Q: What does optB88-vdW give for a (100)-oriented PdZrAs2 surface [P4/nmm] (5.8 Å thin film)?
A: The work function is 4.72 eV.

Q: What does HSE06 hybrid DFT give for a neutral H interstitial in Ba6AgN [R-3] (32-atom cell, from the pure elements) (remark: doubtful: it includes the strain energy of another functional's geometry)?
A: The formation energy is -0.67 eV.

Task: estimate the DFT (PBEsol) result for Mn_Ni (14-fold site) in ScNi5Al4 [P4/mmm] (sublattice concentration 1/20).
Answer: density of states within about 0.4 eV of the Fermi level 0.507 states/eV per atom

Q: What does r2SCAN meta-GGA give for a (100)-oriented BaRuRhP2 surface [I-4m2] (5.9 Å thin film)?
A: The density of states within about 0.2 eV of the Fermi level is 0.679 states/eV per atom.